First-principles data

Task: estimate the PBEsol on HSE06 geometries result for the Mn-Ca pair (MnGa–CaGa) in gallium nitride (GaN) (charge +1, spin 1, about Cs symmetry, nucleus: Mn with 4 N at 1.73 to 1.83 Å, part of the defect and with the most spin) (remark: transition-metal guests' couplings missed their lab check; the orbital term is left out, and may be large).
Answer: isotropic ⁵⁵Mn hyperfine coupling a -80.0 MHz and axial ⁵⁵Mn hyperfine coupling b (A∥ = a + 2b) 14.6 MHz